LDA predicts that Bi substituting for Zr in Y5Zr3N8 (R-3m) (1 in 6) has a DOS within ~0.4 eV of E_F of 0.184 states/eV per atom. HSE06 predicts that a neutral Te-on-S antisite defect (Te_S) (site 3 of 3) in ordered PdTe₁.₂₅S₀.₇₅ (P3m1) (36-atom supercell, elemental reference states) (remark: doubtful: it includes the strain energy of another functional's geometry) has a ΔE_f of -0.7 eV. r2SCAN predicts that Pt₂Rh₃Ru₂ (C2/m) has a bulk modulus K of 295 GPa. LDA gives a neutral Co vacancy (V_Co) (site 3 of 3) in Co₃FeY₂Si₄ (P4̄m2) (40-atom supercell, elemental reference states) (remark: doubtful: it includes the strain energy of another functional's geometry) a ΔE_f of 2.0 eV. HSE06 gives the PdBaSi₃ (100) surface (I4mm) (4.4 Å slab) a DOS within ~0.2 eV of E_F of 0.425 states/eV per atom. r2SCAN+rVV10 gives a substitutional Cr impurity at the P site (Cr_P) in Ag₃PSe₄ (Pmn2₁) (sublattice concentration 1/4) a net spin magnetization integrated over the cell of 1.001 μB and a largest on-site spin moment of 2.024 μB. PBEsol predicts that a (10-10) film of MgSc2B6 (about 14 Å thick ({11-20} on the underlying hexagonal axes), with Y for the outermost Sc) has a theoretical band gap of 0.0 eV. HISS gives a slab cut parallel to the (001) plane of MnYGe (thickness ≈ 14 Å, indices referred to the ordered cell) a DOS within ~0.2 eV of E_F of 0.217 states/eV per atom, a DOS spin polarization near E_F of -56.00 % and a largest on-site spin moment of 4.015 μB. LDA predicts that a substitutional Cl impurity at the S site (Cl_S) (3-fold site) in Ti₄MgS₈ (R3̄m) (sublattice concentration 1/32) has a DOS within ~0.4 eV of E_F of 0.502 states/eV per atom. r2SCAN gives a neutral Ta-on-Nb antisite defect (Ta_Nb) in ordered Ta₁.₆Nb₀.₄C (P1̄) (30-atom supercell, elemental reference states) a ΔE_f of -0.2 eV. HSE06 predicts that an isolated sheet of Sn₂S₃ has a CBM depth below vacuum of 4.4 eV. r2SCAN+rVV10 gives the Ni₃Rh (111) surface (Pm3̄m) (6.2 Å slab) (remark: doubtful) an E_surf of 2.3 J/m2. HSE06 predicts that AuNb₂ (P4/nmm) (remark: doubtful: it includes the strain energy of another functional's geometry) has a formation energy of -0.1 eV per atom. LDA gives Li₂H₆PtO₆ (P3̄) a V/N of 7 Å³ per atom. PBEsol+DMFT predicts that a slab cut parallel to the (100) plane of NiYSiN (~7 Å thick, indexed on the ordered crystal's axes, outermost Ni replaced by Co) has a maximum PM-phase persistent d-shell moment of 0.301 μB, a max. instantaneous d moment of 1.391 μB and a mass enhancement m*/m of 1.233. PBEsol+SOC gives the ScNdGe (001) surface (I4/mmm) (7.9 Å slab) an E_surf of 0.7 J/m2.